Crystal  System  Theory  Work function [eV]
CoSe  2D slab, bilayer, parallel stacking, Se above a hollow site  HSE06 hybrid DFT  4.53